First-principles data

When Cu$_{2}$PdWTe$_{4}$ (space group P$\bar{4}$2m) is calculated with r2SCAN, the mean atomic volume is 26.4 Å³ per atom.
When Nb$_{2}$B$_{2}$O$_{7}$(C$_{2}$O$_{4}$) (space group Cm) is calculated with r2SCAN+rVV10 (remark: without LO-TO splitting), the highest phonon wavenumber at q = 0 (without LO–TO splitting) is 1732 cm-1.
We ran r2SCAN on KGa3Sn (space group I4mm) and found that its E$_{form}$ is -0.19 eV per atom.
When Sc2Rh4IrP2 (space group P4/mmm) is calculated with PBEsol, the net spin moment is 0.00 μB per atom.
When Hg$_{2}$BO$_{3}$ (space group C2) is calculated with r2SCAN+rVV10, the mean atomic volume is 15.5 Å³ per atom.
When NaRhIn2 (space group Cmcm) is calculated with r2SCAN, the ρ is 6.86 g/cm3, the E$_{compound}$ − E$_{competing}$ phases is 72 meV/atom, the cohesive energy E$_{c}$ is 3.14 eV per atom and the Fermi-level density of states is 0.38 per eV per atom.
We ran G0W0 from r2SCAN on Li$_{2}$Cd$_{3}$SiAs$_{4}$ (space group I$\bar{4}$2m) (start: r²SCAN) and found that its lowest direct QP gap from one-shot GW starting from r2SCAN is 1.12 eV and its difference between the direct and fundamental band gaps (G0W0 from r2SCAN) is 0.00 eV.
We ran HSE06 on Bi4Au2O9 (space group P-421c) and found that its calculated minimum vertical gap between the valence and conduction bands is 2.36 eV and its calculated band-gap energy (incl. SOC) is 2.03 eV.
When HgBi (space group R-3m) is calculated with r2SCAN+rVV10, the net spin moment is 0.00 μB per atom.
When La3URu3 (space group R3c, #161) is calculated with r2SCAN, the transport spin polarisation P$_{t}$ (negative for minority spin) is 0.0 %, the min. plasma freq. over all directions is 1.43 eV, the max. eigenvalue of the ω$_{p}$ tensor is 1.95 eV, the ρ$_{0λ}$ is 42.5 10⁻¹⁶ Ω m², the ρλ figure of merit along the optimum axis is 30.8 10⁻¹⁶ Ω m² and the ρλ along the worst axis is 52.5 10⁻¹⁶ Ω m².
We ran r2SCAN's bands fitted to HSE06's (with spin-orbit coupling) on CaO (space group P63/mmc) (temperature: 300, bands: hse06, carriers: holes, doping: 19) and found that its electronic band gap used (HSE06 hybrid functional, spin-orbit effects included) is 5.17 eV.
When Cu$_{2}$ZrGa (space group Fm$\bar{3}$m) is calculated with isotropic Eliashberg theory in PBEsol, the superconducting transition temperature from isotropic Eliashberg theory is 0.6 K.
We ran PBE on NaPb$_{2}$Sn (space group P4/mmm) and found that its ρ is 7.90 g/cm3, its E$_{compound}$ − E$_{competing}$ phases is 5 meV/atom, its cohesive energy E$_{c}$ is 2.64 eV per atom and its Fermi-level density of states is 0.57 per eV per atom.
When HfCl2F2 (space group P2/c) is calculated with rev-vdW-DF2, the ρ is 4.13 g/cm3 and the E$_{compound}$ − E$_{competing}$ phases is 70 meV/atom.
When NiSiP (space group P2$_{1}$3) is calculated with r2SCAN, the net spin moment is 0.00 μB per atom.
We ran HSE06+D3 on AlGeSe (space group R$\bar{3}$m) and found that its net spin moment is 0.00 μB per atom.
When LiZrRuH6 (space group F-43m) is calculated with r2SCAN, the maximum zone-center phonon frequency without the nonanalytic correction is 1802 cm-1, the lowest optical phonon frequency is 153 cm-1 and the vibrational frequency of hydrogen moving in phase with its own copies is 1076 cm-1.
When KTlCl$_{2}$ (space group P4/nmm) is calculated with optB86b-vdW, the E$_{form}$ is -1.65 eV per atom.
When LaNbO$_{4}$ (space group C2/c) (temperature: 300) is calculated with Boltzmann equation in PET-MAD, on a structure that the potential relaxed and DFT didn't, the directionally averaged lattice contribution to the thermal conductivity at 300 K (MLFF + BTE) is 3.19 W/m·K, the lattice thermal conductivity along the most conductive direction at 300 K from the Boltzmann transport equation with a machine-learned potential is 3.61 W/m·K, the κ$_{L}$ along the lowest-κ direction at 300 K (MLIP, BTE) is 2.43 W/m·K, the max/min LTC anisotropy at 300 K (MLIP-BTE) is 1.49, the mean phonon thermal conductivity κ$_{ph}$ at 300 K for isotopically pure material (Boltzmann transport, machine-learned force field) is 3.19 W/m·K and the MLIP-predicted mean relative line width of the phonon modes at 300 K from the Peierls-Boltzmann equation is 3.2 %.
When BaCu$_{6}$As$_{2}$ (space group P4/mmm) is calculated with r2SCAN, from the optical spectrum, the free-carrier plasma frequency ω$_{p}$ is 4.45 eV.
We ran HSE06 on KBeAs (space group C2/m) and found that its calculated minimum vertical gap between the valence and conduction bands is 2.18 eV, its ρ is 2.76 g/cm3 and its E$_{compound}$ − E$_{competing}$ phases is -92 meV/atom.
We ran HSE06 on TlPO$_{2}$F$_{2}$ (space group I4$_{1}$) and found that its calculated minimum vertical gap between the valence and conduction bands is 5.85 eV.
We ran r2SCAN on Tl$_{2}$SrSb$_{2}$Se$_{5}$ (space group R3m) and found that its calculated band gap is 0.39 eV.
When ZrBrCl (space group P$\bar{6}$m2) is calculated with r2SCAN+rVV10, the E$_{form}$ is -1.77 eV per atom.
When Li$_{2}$BaSiTe$_{4}$ (space group I$\bar{4}$2m) is calculated with r2SCAN, the ρ is 4.48 g/cm3, the E$_{compound}$ − E$_{competing}$ phases is -25 meV/atom and the cohesive energy E$_{c}$ is 3.42 eV per atom.
When InGaS$_{3}$ (space group Cmc2$_{1}$) is calculated with DD-RSH-CAM with spin-orbit coupling, the calculated DD-RSH-CAM E$_{g}$(min. direct) − E$_{g}$(fundamental) is 0.14 eV.
We ran HSE06 on KTlWO$_{4}$ (space group C2/m) and found that its calculated band gap is 5.06 eV.
We ran Boltzmann equation in r2SCAN on orthorhombic ZnSb and found that its κ$_{l}$,avg (300 K, phonon BTE, r2SCAN) is 2.54 W/m·K, its ratio of κ$_{L}$ in the most conductive direction to that in the least conductive at 300 K (Boltzmann transport, r²SCAN) is 1.25 and its minimum principal component of κ$_{ph}$(300 K) from the BTE at the r²SCAN level is 2.19 W/m·K. In the lab, ZnSb (Pbca) shows a thermal conductivity of 1.6 W/(m K) (thermoelectric material).
When Mg$_{3}$Sb (space group Pm$\bar{3}$m) is calculated with r2SCAN, the E$_{form}$ is -0.19 eV per atom.
When orthorhombic perovskite LaGaO$_{3}$ is calculated with r2SCAN, averaged at 300 K, the ⟨m$_{h}$*⟩ is 2.11 mₑ.
We ran r2SCAN on defect chalcopyrite HgGa2Se4 (space group I-4) and found that its E$_{form}$ is -0.61 eV per atom.
When PdAg (space group P4/nmm) is calculated with PBEsol, the mean atomic volume is 15.5 Å³ per atom.